DFT results

* ordered W0.5Mo0.5O3 (P4/nmm, tetragonal), P4/nmm-ordered, unlike-pair fraction 100%: GGA-PBEsol E_form -2.08 eV atom⁻¹
* Cd5Hg2SeTe6 (Imm2): PET-OMAD-S+D3(BJ) (machine-learned potential) E_form -0.23 eV atom⁻¹
* FeNiGeSi (P2_1, monoclinic): GGA-PBEsol (remark: doubtful: it includes the strain energy of another functional's geometry) E_form -0.33 eV atom⁻¹
* Na3AgMnO3 (Cc): PBE+U E_form -1.37 eV atom⁻¹
* MgSn2O3 (P2_1/m, monoclinic): SevenNet-l3i5 (machine-learned potential) E_form -1.62 eV atom⁻¹
* PbCdSe2 (P-6m2, hexagonal): r²SCAN+rVV10 E_form -0.40 eV atom⁻¹
* SnZnS2 (P-6m2, hexagonal): r²SCAN+rVV10 E_form -0.58 eV atom⁻¹
* Ti3WSi8 (Amm2, orthorhombic): r²SCAN E_form -0.38 eV atom⁻¹
* InGaAl2N4 (P-42m, tetragonal): GGA-PBEsol E_form -0.86 eV atom⁻¹
* ordered Co2Sb0.75As0.25 (P4mm, tetragonal), moments aligned ferromagnetically: LDA (remark: doubtful: it includes the strain energy of another functional's geometry) E_form 0.09 eV atom⁻¹
* YAuSb2 (P4/nmm, tetragonal): MACE-MPA-0 (machine-learned potential) E_form -0.65 eV atom⁻¹
* Pb2ZrHfO6 (P4mm): rSCAN (remark: doubtful: it includes the strain energy of another functional's geometry) E_form -2.74 eV atom⁻¹
* Hf2Ti2VN5 (C2/m, monoclinic): GGA-PBEsol E_form -1.79 eV atom⁻¹
* β-magnesium arsenide (P-3m1, trigonal): AM05 E_form -0.57 eV atom⁻¹ [expt.: Mg3As2 (cubic, Ia-3): formation enthalpy = -421 kJ/mol]
* ordered Ga0.25Al0.75S (I-42m, tetragonal): MACE-MPA-0 (machine-learned potential) E_form -0.42 eV atom⁻¹
* Ti2TaMoRu4 (P4/mmm): r²SCAN E_form -0.41 eV atom⁻¹
* Au2InAs (Pmn21): TPSS (remark: doubtful: it includes the strain energy of another functional's geometry) E_form 0.04 eV atom⁻¹
* Ge2O3 (Cmcm, orthorhombic): LDA E_form -1.59 eV atom⁻¹
* ordered CrP0.5Sb0.5 (P-6m2, hexagonal): LDA (remark: not the ground state; doubtful: it includes the strain energy of another functional's geometry) E_form -0.02 eV atom⁻¹
* LiMn2Se4 (Fd-3m): SevenNet-0 (machine-learned potential) E_form -0.57 eV atom⁻¹
* AgCuPdIn (F-43m, cubic): GGA-PBEsol E_form -0.18 eV atom⁻¹
* LaRu2BiO6 (R32): WC E_form -1.58 eV atom⁻¹
* ScGa2Sb3Te9, ultrathin sheet: GGA-PBEsol E_form -0.26 eV atom⁻¹
* InSb3Se6 (R3m, rhombohedral): PBE+D3 (remark: doubtful: it includes the strain energy of another functional's geometry) E_form -0.34 eV atom⁻¹
* In2GeHfO7 (Cm, monoclinic): MACE-MPA-0 (machine-learned potential) E_form -2.24 eV atom⁻¹
* TiPtAl2 (Fm-3m, cubic): GGA-PBEsol E_form -0.62 eV atom⁻¹
* W2V2SeTe7 (P3m1, trigonal): GGA-PBEsol (remark: doubtful: it includes the strain energy of another functional's geometry) E_form -0.25 eV atom⁻¹
* Bi3SbTe6, sheet: rSCAN (remark: doubtful: it includes the strain energy of another functional's geometry) E_form -0.21 eV atom⁻¹
* Mg5Co9As7 (P-6, hexagonal): GGA-PBE (remark: doubtful: it includes the strain energy of another functional's geometry) E_form -0.22 eV atom⁻¹
* NiVBiO6 (Cc, monoclinic): GGA-PBE (remark: doubtful: it includes the strain energy of another functional's geometry) E_form -1.27 eV atom⁻¹
* TiTaO4 (P-4m2, tetragonal): SevenNet-l3i5 (machine-learned potential) E_form -2.74 eV atom⁻¹
* PbTiO2S (P4mm, tetragonal): GGA-PBEsol E_form -1.89 eV atom⁻¹